DFT results

Within r2SCAN, MgRuIrAl in #216 is found to have an electron-phonon interaction constant lambda of 0.440 and an electronic mean free path at T = 300 K of 6.907 nm.

MoZn in P21/m was studied in r2SCAN, where its electron-phonon interaction constant lambda equals 0.346 and its electronic mean free path at T = 300 K equals 8.303 nm.

Within r2SCAN, TiWMoIr in #216 is found to have an electron-phonon interaction constant lambda of 0.759 and an electronic mean free path at T = 300 K of 2.631 nm.

Within r2SCAN, W2IrRh in Pmm2 is found to have an electron-phonon interaction constant lambda of 0.527 and an electronic mean free path at T = 300 K of 6.689 nm.

Within PBEsol, ScAgGa in #44 is found to have an electron-phonon interaction constant lambda of 0.281 and an electronic mean free path at T = 300 K of 7.421 nm.

Within PBEsol, L12 Cu3Al in Pm-3m is found to have an electron-phonon interaction constant lambda of 0.265 and an electronic mean free path at T = 300 K of 18.65 nm.

ScRhAgAu in #47 was studied in r2SCAN, where its electron-phonon interaction constant lambda equals 0.082 and its electronic mean free path at T = 300 K equals 44.53 nm.

Within r2SCAN, Sc4CSeS2 in #10 is found to have an electron-phonon interaction constant lambda of 0.327 and an electronic mean free path at T = 300 K of 6.630 nm.

Within PBEsol, CaAlLaGa in #216 (at the lattice parameters of CaMgLaGa) is found to have an electron-phonon interaction constant lambda of 0.751 and an electronic mean free path at T = 300 K of 3.206 nm.

Li7Zn in Fm-3m was studied in r2SCAN, where its electron-phonon interaction constant lambda equals 0.562 and its electronic mean free path at T = 300 K equals 6.586 nm.

Pt3Au in Cmmm was studied in r2SCAN, where its electron-phonon interaction constant lambda equals 0.427 and its electronic mean free path at T = 300 K equals 7.460 nm.

Within r2SCAN, PdAl in Pm-3m (on the lattice of PdCu) is found to have an electron-phonon interaction constant lambda of 0.358 and an electronic mean free path at T = 300 K of 18.47 nm.

Within PBEsol, TiMoCu in #129 (+0.75% isotropic strain within the (100) plane) is found to have an electron-phonon interaction constant lambda of 0.260 and an electronic mean free path at T = 300 K of 9.863 nm.

rock-salt NbC in Fm-3m (-1% biaxial strain in the (110) plane) was studied in r2SCAN (remark: doubtful), where its electron-phonon interaction constant lambda equals 0.983 and its electronic mean free path at T = 300 K equals 3.325 nm. In experiments on unstrained NbC (Fm-3m), the electron–phonon coupling constant is 0.61.

Hf3TiCN3 in Immm was studied in r2SCAN, where its electron-phonon interaction constant lambda equals 0.601 and its electronic mean free path at T = 300 K equals 5.457 nm.

Within r2SCAN, Ti2Pt3 in #12 is found to have an electron-phonon interaction constant lambda of 0.834 and an electronic mean free path at T = 300 K of 2.258 nm.

TiTaPtAl5 in Pmm2 was studied in r2SCAN, where its electron-phonon interaction constant lambda equals 0.312 and its electronic mean free path at T = 300 K equals 6.823 nm.

Within PBEsol, nickel trialuminide in #63 is found to have an electron-phonon interaction constant lambda of 0.279 and an electronic mean free path at T = 300 K of 15.43 nm.

Within r2SCAN, Mg3Al in Pm-3m is found to have an electron-phonon interaction constant lambda of 0.348 and an electronic mean free path at T = 300 K of 17.26 nm.

Within PBEsol, Ta2AsP in Imm2 (remark: doubtful) is found to have an electron-phonon interaction constant lambda of 0.047 and an electronic mean free path at T = 300 K of 46.87 nm.

Within r2SCAN, HfNbN2 in #25 is found to have an electron-phonon interaction constant lambda of 0.568 and an electronic mean free path at T = 300 K of 3.383 nm.

Within r2SCAN, HfMoSi in #46 is found to have an electron-phonon interaction constant lambda of 0.241 and an electronic mean free path at T = 300 K of 6.324 nm.

Within r2SCAN, TaTiSi2 in Pmn21 (on the lattice of ZrTiSi2) is found to have an electron-phonon interaction constant lambda of 0.492 and an electronic mean free path at T = 300 K of 4.403 nm.

Within r2SCAN, SnCu in #63 is found to have an electron-phonon interaction constant lambda of 0.478 and an electronic mean free path at T = 300 K of 11.50 nm.

Within r2SCAN, BaSrPdAg in F-43m is found to have an electron-phonon interaction constant lambda of 0.399 and an electronic mean free path at T = 300 K of 6.843 nm.

AgCu3 in Cmmm was studied in r2SCAN, where its electron-phonon interaction constant lambda equals 0.163 and its electronic mean free path at T = 300 K equals 32.71 nm.

Within r2SCAN, Ru2CuNi in Pmm2 (on the lattice of Ru2PtNi) is found to have an electron-phonon interaction constant lambda of 0.400 and an electronic mean free path at T = 300 K of 4.557 nm.

Within r2SCAN, Ti2TaC2 in #15 is found to have an electron-phonon interaction constant lambda of 0.375 and an electronic mean free path at T = 300 K of 6.396 nm.

Zr2CuB2 in #65 (at the lattice parameters of Ti2CuB2) was studied in r2SCAN, where its electron-phonon interaction constant lambda equals 0.320 and its electronic mean free path at T = 300 K equals 9.532 nm.

rhodium monophosphide in #63 was studied in PBEsol, where its electron-phonon interaction constant lambda equals 0.467 and its electronic mean free path at T = 300 K equals 5.772 nm.

Within PBEsol, K2PtCl6-type Rb2WCl6 (remark: doubtful) is found to have an electron-phonon interaction constant lambda of 0.185 and an electronic mean free path at T = 300 K of 3.252 nm.

Within PBEsol, Cu7In in Fm-3m (on the lattice of Pt7In) is found to have an electron-phonon interaction constant lambda of 0.540 and an electronic mean free path at T = 300 K of 8.104 nm.